{"compound": "La–H bond in gas-phase LaH", "method": "CCSD(T)//ωB97X-D3(BJ)", "remark": "not checked against measurements; includes a large, rough spin-orbit shift; spin-contaminated; an atom's spin-orbit lowering may be too small", "bond dissociation energy at 0 K [eV]": 2.62}
{"compound": "reaction Cr(CO)₄(g) → Cr(CO)₃(g) + CO(g)", "method": "PBE0-D3(BJ)//ωB97X-D3(BJ)", "remark": "not checked against measurements; the double hybrid and the other functionals disagree; a ground state's spin is unsure", "bond dissociation energy at 0 K [eV]": 1.49}
{"compound": "the gas-phase dissociation IrCp(CO)(NCMe) → IrCp(NCMe) + CO", "system": "NCMe: acetonitrile", "method": "r2SCAN-D4//ωB97X-D3(BJ)", "remark": "not checked against measurements", "bond dissociation energy at 0 K [eV]": 3.00}
{"compound": "gas-phase dissociation SiH2(NMe2)2 → SiH(NMe2)2 + H", "method": "r2SCAN-D4//ωB97X-D3(BJ)", "remark": "not checked against measurements", "bond dissociation energy at 0 K [eV]": 3.69}
{"compound": "removal of one bromine atom from an isolated YBr₂(NH₂) molecule to leave YBr(NH₂)", "method": "PBE0-D3(BJ)//ωB97X-D3(BJ)", "remark": "not checked against measurements", "bond dissociation energy at 0 K [eV]": 4.70}
{"compound": "the gas-phase dissociation CuCp(PMe3) → Cu(PMe3) + Cp", "method": "r2SCAN-D4//ωB97X-D3(BJ)", "remark": "not checked against measurements", "bond dissociation energy at 0 K [eV]": 3.69}
{"compound": "removal of one oxygen atom from an isolated AsO₂F molecule to leave AsOF", "method": "B2GP-PLYP-D3(BJ)//ωB97X-D3(BJ)", "remark": "not checked against measurements", "bond dissociation energy at 0 K [eV]": 2.59}
{"compound": "removal of one bromine atom from an isolated TeO₂Br₂ molecule to leave TeO₂Br", "method": "ωB97M-V//ωB97X-D3(BJ)", "remark": "not checked against measurements", "bond dissociation energy at 0 K [eV]": 1.62}
{"compound": "gas-phase dissociation Ge(vinyl) → Ge + C2H3", "method": "CCSD(T)//ωB97X-D3(BJ)", "remark": "not checked against measurements; an atom's spin-orbit lowering may be too small", "bond dissociation energy at 0 K [eV]": 2.99}
{"compound": "the gas-phase dissociation C2F5CH2OH → CF3CF2CH2 + OH", "system": "parent molecule: 2,2,3,3,3-pentafluoro-1-propanol", "method": "PBE0-D3(BJ)//ωB97X-D3(BJ)", "remark": "not checked against measurements", "bond dissociation energy at 0 K [eV]": 3.86}
{"compound": "removal of one fluorine atom from an isolated InF₃(C₂H₄) molecule to leave InF₂(C₂H₄)", "method": "CCSD(T)//ωB97X-D3(BJ)", "remark": "not checked against measurements", "bond dissociation energy at 0 K [eV]": 4.76}
{"compound": "gas-phase dissociation IrMe(CO)2 → Ir(CO)2 + CH3", "method": "r2SCAN-D4//ωB97X-D3(BJ)", "remark": "not checked against measurements", "bond dissociation energy at 0 K [eV]": 2.37}
{"compound": "gas-phase dissociation AlMe3(OMe2) → AlMe3 + Me2O", "method": "CCSD(T)//ωB97X-D3(BJ)", "remark": "not checked against measurements", "bond dissociation energy at 0 K [eV]": 0.88}
{"compound": "the gas-phase dissociation CFClBrI → CFClBr + I", "method": "B2GP-PLYP-D3(BJ)//ωB97X-D3(BJ)", "remark": "not checked against measurements", "bond dissociation energy at 0 K [eV]": 1.83}
{"compound": "the gas-phase dissociation TiCpBr3 → TiBr3 + Cp", "method": "PBE0-D3(BJ)//ωB97X-D3(BJ)", "remark": "not checked against measurements", "bond dissociation energy at 0 K [eV]": 3.14}
{"compound": "removal of one hydrogen atom from an isolated ZnH(SH) molecule to leave Zn(SH)", "method": "B2GP-PLYP-D3(BJ)//ωB97X-D3(BJ)", "remark": "not checked against measurements", "bond dissociation energy at 0 K [eV]": 3.23}